Calculated properties

[r²SCAN+rVV10] P63mc ZnO(0001)A/Pnma Ca3AsN(110) interface: work of separation = 2.04 J/m², shortest distance across = 1.97 Å, interface dipole = 1.87 eV
[r²SCAN+rVV10] Im-3m Li(100)/P63/mcm Nb5N6(10-10) interface: work of separation = 2.79 J/m², shortest distance across = 1.93 Å, contact potential = -0.778 eV
[r²SCAN+rVV10 with HSE06 band edges] Fddd TiGe2(010) on C2/c Nb2O5(100), fit 2 (remark: this method failed a lab check: a barrier's change between two metals on one substrate): electron barrier = 0.280 eV, hole barrier = 3.83 eV
[r²SCAN+rVV10] P-6m2 WN(10-12)/I-42d CuBS2(110) interface (remark: this method failed a lab check: work of separation): work of separation = 2.70 J/m²